Simulation summary

* Me-amd* + CH₃OH* → HMe-amd* + CH₃O* on the Ru(101̄5) surface, HMe-amd: N,N'-dimethylacetamidine, Me-amd: N,N'-dimethylacetamidinate: harmonic transition-state theory on RPBE//rev-vdW-DF2 (remark: no saddle, as the path falls straight to the products) log10 of the forward rate constant in s⁻¹ (200 °C, per site at unit coverages) 6.9, log10 of the forward rate constant in s⁻¹ (300 °C, per site at unit coverages) 7.7, log10 of the forward rate constant in s⁻¹ (400 °C, per site at unit coverages) 8.3, log10 of the backward rate constant in s⁻¹ (300 °C, per site at unit coverages) 8.4
* *CH₃C + *O → *CH₂C + *OH on Mo(111): harmonic transition-state theory on optB88-vdW//rev-vdW-DF2 (remark: the same calculation in rev-vdW-DF2 missed its lab check on barriers) log10 of the forward rate constant in s⁻¹ (200 °C, per site at unit coverages) 3.5, log10 of the forward rate constant in s⁻¹ (300 °C, per site at unit coverages) 5.1, log10 of the forward rate constant in s⁻¹ (400 °C, per site at unit coverages) 6.3, log10 of the backward rate constant in s⁻¹ (300 °C, per site at unit coverages) 7.6